Simulation summary

Crystal & Symmetry & Case & Functional & Remark & Conduction-band effective mass [m₀] \\
\hline
WSSe & #44 & - & rev-vdW-DF2 & doubtful & 0.50 \\
Ga$_2$SeS & #186 & two-dimensional (2D) nanosheet, layer count 3 & PBE+D3(BJ) & doubtful & 0.18 \\